DFT results

Calculations on wurtzite AlN in P63mc (-2.4% biaxial strain in the (10-10) plane) with TPSSh yield a computed minimum direct band gap of 5.239 eV. In experiments on unstrained AlN (2H, P63mc), the band gap is 6.2 eV (direct).